First-principles data

| Formula | Symmetry | System | Functional | Remark | Result |
|---|---|---|---|---|---|
| gas-phase reaction Si(CH3)3(NHSi(CH3)3) + SiH(NH2)3 → SiH(CH3)3 + Si(CH3)3(NHSi(NH2)3) | - | second reactant: a molecular model of a hydride on nitride; surface modeled: silicon nitride | transition-state theory with Eckart tunneling on PBE0-D3(BJ)//ωB97X-D3(BJ) | not checked against measurements | log10 rate constant (cm3 molecule-1 s-1, 100 °C, high-P limit) -35.3; log10 rate constant (cm3 molecule-1 s-1, 200 °C, high-P limit) -31.6; log10 rate constant (cm3 molecule-1 s-1, 300 °C, high-P limit) -29.1; log10 rate constant (cm3 molecule-1 s-1, 400 °C, high-P limit) -27.3 |
| Y-substituted polar orthorhombic HfO2 with Y on 12.5% of cation sites and 3.12% of the O sites vacant to compensate it | - | unstressed, disorder represented by a single Hf28Y4O62 quasirandom cell | r²SCAN+rVV10 | - | a-axis length 5.244 Å; b 5.057 Å; c lattice parameter 5.108 Å |
| clean (100) surface of MgO | - | surface Mg atom (bonded to 5 O, and to F of the adsorbate; 2.2 Å below the adsorbate-free surface's top heavy atom) beside reacted F2 (split into 2 × F (on Mg)), coverage 0.71 × 10¹⁴ cm⁻² | HSE06 ΔSCF on r²SCAN+rVV10 geometries | its lab check passed, but had no case like this; its calibration, in a metal, may not carry over; other products may be lower | E_B(Mg 2p3/2) (adsorbate-free surface E_vac = 0, calibrated to one experimental line) 53.29 eV |
| monoclinic hafnium oxide | P2_1/c | osmium substituting for hafnium, net magnetization 0 μB (q = -2), 1 μB (q = -3) | DFT-HSE06 | a lower electronic state was found; one charge is never the lowest (negative U); one vibration describes it poorly; the host also self-traps holes; from an extrapolated curve; such barriers missed their lab check, and real ones can be far lower | Marcus hole-capture barrier, q = -3 0.53 eV |
| [In(CHN4)(H2O)5]2+ cation in aqueous media | - | octahedral, singlet, ligand bound by 1 ring N; ligand, in any protonation state: tetrazolate | ωB97M-V/SMD//B3LYP-D4 with no outer waters | - | orbital energy of the HOMO -10.799 eV; LUMO level (possibly a diffuse orbital) -0.051 eV; gas-to-solution transfer energy (continuum solvent model) -1079.6 kJ/mol; dipole moment (origin at the center of mass) 23.40 D |
| a-Al2O3 with a surface OH coverage of 7.2 per nm² | - | tricarbonyl(trimethylenemethane)ruthenium adsorbed on a full inhibitor layer of acetylacetone (enol) (bound by Hacac + OH* → C5H7O2* + H2O; 3.6 per nm²), 1.11 nm² supercell, gas pressure 10 Pa | transition-state theory on r²SCAN+rVV10 | not checked against measurements; one patch of a glass that a learned potential made; the slab has a lower form; with estimated vibrations | log10 θ_eq of the intact molecule at 250 °C, neglecting reactions -8.9 |
| Cl atom transfer from adsorbed SiHCl to the Si-terminated (112) surface of tetragonal MoSi2, leaving SiH* | - | - | harmonic transition-state theory on RPBE//rev-vdW-DF2 | the surface itself rearranges | base-10 logarithm of the per-site reverse rate constant in s⁻¹ at 300 °C and unit coverages 6.6 |
| gaseous SnH2(NH2)⁺ | - | singlet, cation of: amidodihydridotin | ωB97X-D3(BJ) | - | vibrational zero-point energy 1.074 eV; smallest harmonic wavenumber 425 cm-1; highest ν_harm 3692 cm-1 |
| a-SiO2 with a surface OH coverage of 4.1 per nm² | - | reaction O-H* + Ge2H6 → O-GeH2(GeH3)* + H2, 1.45 nm² supercell, gas pressure 10 Pa | transition-state theory on ωB97M-V//r²SCAN+rVV10 | not checked against measurements; one patch of a glass that a learned potential made; the slab has a lower form | log10 k in s⁻¹ for the product desorption step at 250 °C 12.6 |
| bare TiN(100) substrate compared with an amorphous Si3N4 substrate exposing 4.3 NH2 and 4.3 NH sites per nm² | - | initial uptake of tricarbonyl(2,3-dimethylbutadiene)ruthenium after the inhibitor butanethiol (100 Pa; a layer with a one-molecule gap in each cell wherever it stays), at 10 Pa precursor | transition-state theory on optB88-vdW//r²SCAN+rVV10 (no better than guessing on published processes) | r2SCAN+rVV10 missed its lab check on sticking probabilities; first steps on ideal surfaces, not a film's selectivity; one patch of a glass that a learned potential made; the limits are for a further step that takes 1 s or no time; the slab has a lower form; this approach missed its lab check on selectivity; uptake on TiN(100) is rough | lower limit of log10 of the uptake rate on TiN(100) over that on Si3N4 at 150 °C -19.0; lower limit of log10 of the uptake rate on TiN(100) over that on Si3N4 at 250 °C -16.0; upper bound on log10(r_TiN(100)/r_Si3N4) at 150 °C -17.9; upper bound on log10(r_TiN(100)/r_Si3N4) at 250 °C -15.0 |
| the reaction CH3NC(CH2)NCH3* → CH3NC(CH2)NCH2* + H* on Si-terminated MnP-type RhSi(011) (axes b < a < c) | - | - | RPBE//rev-vdW-DF2 | - | energy barrier for the surface reaction from the adsorbed initial state 1.16 eV |
| Ge(100)-(2×1), with one H on each dimer atom | - | reaction Ge-H* + GeCl4 → Ge-Cl* + GeHCl3, 1.28 nm² cell | r²SCAN+rVV10 | - | d_TS(Ge–Cl) of the bond formed in the reaction 2.77 Å; d_TS(Ge–H) of the bond formed in the reaction 1.60 Å; Ge–H separation at the saddle point for the bond that breaks 1.86 Å; lower limit of the transition-state imaginary frequency 124 cm-1 |
| the gas-phase dissociation Rh(C5Me5)(CO)2 → Rh(C5Me5)(CO) + CO | - | - | B2GP-PLYP-D3(BJ)//ωB97X-D3(BJ) | not checked against measurements; a ground state's spin is unsure | bond dissociation energy D_0 2.49 eV |
| germanium vacancy (V_Ge) near the interface of SiO2 with (001)-oriented Si0.75Ge0.25 biaxially strained to match silicon | - | 2.1 Å into the Si0.75Ge0.25 from interface 1, at a site bonded to 1 Ge + 3 Si, Fermi level at the VBM of Si0.75Ge0.25, against Ge | DFT-r2SCAN | one site in one model; the defect moves or rebonds away from this site; includes a wider rearrangement of the stack; not checked against measurements | formation energy of the defect with charge q = 0 1.93 eV |
| aqueous cleavage of the Si-O bond of SiF3-OSiH3 (a cluster model of SiO2) by water (helped by NH4⁺) | - | 1 M etchant, 3 more waters treated explicitly, associative channel | PBE0-D3(BJ)/SMD//B3LYP-D4 | this method missed its lab check; the change with temperature is unreliable | common logarithm of the transition-state theory (TST) rate per bond per second in 1 molar etchant at 80 °C 4.6 |
| CH3CHCH2* dissociation to CH3CCH2* + H* on the RhAl(110) surface exposing both Al and Rh | - | - | RPBE//rev-vdW-DF2 | not checked against measurements | ΔE_r (each adsorbed species calculated separately) 0.54 eV |
| CoSi2(111) (bare, Si-Co-Si termination) | - | surface Co atom (bonded to 7 Si, and to Ta of the adsorbate; 0.3 Å below the adsorbate-free surface's top heavy atom) beside intact adsorbed TaCl5, coverage 0.91 × 10¹⁴ cm⁻² | r²SCAN ΔSCF on r²SCAN+rVV10 geometries | its lab check passed, but had no case like this; at best metastable, as a reacted form is lower | Co 2p3/2 relative binding energy (substrate line set to zero) 0.22 eV; initial-state component of the Co 2p3/2 binding energy shift with respect to the substrate line 0.36 eV; screening component of the substrate-referenced cobalt 2p3/2 binding-energy shift -0.14 eV |
| gas-phase reaction IrCl(PF3)2 → IrCl(PF3) + PF3 | - | - | a collision-limit estimate on r²SCAN-D4//PBE0-D3(BJ) | not checked against measurements; spin-orbit coupling is treated only roughly | log10 k_∞ (s⁻¹), upper bound, 200 °C -11.4; log10 k_∞ (s⁻¹), upper bound, 300 °C -5.9; log10 k_∞ (s⁻¹), upper bound, 400 °C -2.1 |
| the aqueous cleavage of the Ge-O bond of Ge(OH)3-OSiH3 (a cluster model of SiGe's oxide) by HF2⁻ with NH4⁺ | - | 3 further explicit waters, etchant at 1 mol/L, its parts already together, associative path | ωB97M-V/SMD//B3LYP-D4 | this method missed its lab check; the vibrations don't confirm a saddle | gas-phase electronic energy component of the Gibbs free energy of activation at 25 °C -57.2 kJ/mol; contribution of implicit solvation to the free energy of activation at 25 °C 11.6 kJ/mol; ΔZPVE term in ΔG‡ (25 °C) 15.3 kJ/mol; thermal enthalpy contribution to the Gibbs free energy of activation at 25 °C -2.8 kJ/mol; ΔG‡ − ΔH‡ at 25 °C (entropic term, −TΔS‡) 61.7 kJ/mol |
| the Si vacancy on Si-terminated A15 Mo3Si(210) | - | ideal cut, lowest-energy termination | DFT-PBEsol | the same calculation in r2SCAN missed its lab check on pure metals' adatoms; this ideal face wouldn't be stable in equilibrium | migration barrier parallel to [001] 2.41 eV; Q_∥ (E_f + E_m) for diffusion parallel to [001], stoichiometric crystal at 300 °C 4.27 eV |
| gas-phase reaction MoHCp(CO)3 → MoHCp(CO)2 + CO | - | - | a collision-limit estimate on CCSD(T)//PBE0-D3(BJ) with Lindemann falloff | not checked against measurements; a ground state's spin is unsure | lg(k_upper / s⁻¹) at 300 °C, 100 Pa of N2 -1.2 |
| NiSi2 | Fm-3m | free-standing 2.87 nm thick (100) film, 21 atomic layers, both faces Si-terminated, 300 K, current along [011] | RPBE on rescaled r²SCAN geometries | not checked against measurements | ballistic conductance per unit width 22.7 G₀/nm; ballistic conductance normalised to cross-sectional area 0.602 ×10¹⁵ S/m²; Sharvin conductance per unit area relative to the bulk value 1.01; conductivity normalised by its bulk value at the same constant τ 0.953 |
| aqueous-phase Si–O bond cleavage by H2O in a Si(OSiH3)2(CH3)-OSiH3 cluster model of low-k organosilicate glass | - | pure water, 3 explicit water molecules added, via the associative pathway | PBE0-D3(BJ)/SMD//B3LYP-D4 | this method missed its lab check | G(reactant complex) − G(separated reactants) at 25 °C 24.5 kJ/mol; ΔG‡(TS1) relative to separated reactants (Si–O formation + 2 H transfers, 25 °C) 110.1 kJ/mol; ΔG of the first intermediate (adduct) vs. separated reactants at 25 °C 103.0 kJ/mol; G(INT2, adduct) − G(separated reactants) at 25 °C 100.7 kJ/mol; ΔG‡(TS3) relative to separated reactants (Si–O scission + 3 H transfers, 25 °C) 106.2 kJ/mol; relative free energy of the product complex (PC) at 25 °C, with the sum of the isolated reactants set to zero 25.3 kJ/mol |
| gas-phase reaction GeMe3(SiCl3) → GeMe3 + SiCl3 | - | - | ωB97M(2)//PBE0-D3(BJ) | - | DH_298 (bond dissociation enthalpy) 331.0 kJ/mol |
| fluorinated ZnO(10-10) (wurtzite, rearranged, with F) following O → 2 F substitution at 2.2 sites/nm² | - | removal of one surface atom as ZnF2(g), lateral cell area of 1.34 nm² | r²SCAN+rVV10 | not checked against measurements; a rebuilt layer, which a real surface needn't reach; an upper bound | lowest removal energy found among the sites, with any ligands supplied by the surface 3.22 eV |
| (001)Si/SiO2 structure (model no. 3) | - | O atom (bonded to 2 Si at 1.63 to 1.65 Å with an angle of 135°; 2.7 Å from the defect's centre; 1.2 Å into the amorphous SiO2 from the interface) at a Si dangling bond (backed by three Si, a centre of the Pb family) with N in place of the Si (charge 0; 1.1 Å into the Si from the interface) in a stack | DFT-HSE06 | one small model of the interface | IAO partial charge on O in the ground state -0.91 e |
| amorphous form of InGaZnO4 | - | In atom (neighbours O at 2.07, 2.10, 2.30, 2.34 and 2.61 Å; nearest metal Ga at 3.04 Å; 2.12 Å from the defect) with the most spin in its sphere at an O vacancy holding two H (charge +1; as H2; the missing O was bonded to 2 In and 1 Ga; nearest metals In at 2.1 Å, Ga at 2.3 Å, In at 3.0 Å, Ga at 3.7 Å and Ga at 3.8 Å) | HSE06 on r²SCAN geometries | a learned potential made the glass; it may ionize in a larger cell; this form is never the stable one in HSE06 | s-projected atomic spin population (PAW sphere) 0.235 electrons; α minus β p-electron population in the atom's PAW sphere 0.085 electrons; atomic d spin population ρ_d within the PAW radius -0.001 electrons |
| gas-phase reaction XeF2 → XeF + F | - | - | a collision-limit estimate on ωB97M(2)//PBE0-D3(BJ) | not checked against measurements | log10 k_∞ (s⁻¹), upper bound, 200 °C -8.4; log10 k_∞ (s⁻¹), upper bound, 300 °C -3.9; log10 k_∞ (s⁻¹), upper bound, 400 °C -0.7 |
| rhodium monoboride | P6_3/mmc | monocrystalline with (11-20) top facet, current flow along [0001], zero surface specularity | r²SCAN + a Boltzmann size-effect model | not checked against measurements; its bulk resistivity comes from a calculation that missed its lab check | 295 K resistivity of a square nanowire, 5 nm × 5 nm cross-section 23.9 micro-ohm cm; 295 K resistivity of a square nanowire, 10 nm × 10 nm cross-section 15.1 micro-ohm cm; 295 K resistivity of a square nanowire, 20 nm × 20 nm cross-section 10.4 micro-ohm cm |
| CH3CH(CH2)NC(CH3)NCH(CH3)CH3* dissociation to CH3CH(CH3)NC(CH3)NC(CH2)CH3* + H* on the CoSi(100) surface exposing both Co and Si | - | - | rev-vdW-DF2 | this method missed its lab check; the barrier may be too low, as DFT didn't follow the whole path | energy barrier for the surface reaction from the adsorbed initial state 0.79 eV |
| Sb-substituted polar orthorhombic Hf0.5Zr0.5O2 with Sb on 18.8% of cation sites and 4.69% of the O sites vacant to compensate it | - | unstressed, one Hf13Zr13Sb6O61 special quasi-random structure, single-domain, long axis labelled 1, positive 3 along the polarization relative to the fluorite parent phase | DFT-r2SCAN | not checked against measurements | C11 253 GPa; C22 290 GPa; C33 302 GPa; C23 103 GPa; C13 72 GPa; C12 96 GPa |
| amorphous Al2O3 layer on beta-Ga2O3(-201) | - | O atom (bonded to 3 Al at 1.80 to 1.82 Å; 5.7 Å into the amorphous Al2O3 from the interface) in a stack | DFT-HSE06 | one small model of the interface; the glass has partly ordered | IAO partial charge on O in the ground state -0.90 e |